Calculated properties

electron-impact cracking of SnH2I2 gas to SnHI2⁺ + H + 2e⁻; r2SCAN-D4//ωB97X-D3(BJ) (remark: not checked against measurements); thermochemical onset at 0 K: 10.42 eV
gas-phase dissociative electron attachment e⁻ + NMe3 → CH2NMe2 + H⁻, parent molecule: trimethylamine; CCSD(T)//ωB97X-D3(BJ) (remark: not checked against measurements); thermochemical onset at 0 K: 3.20 eV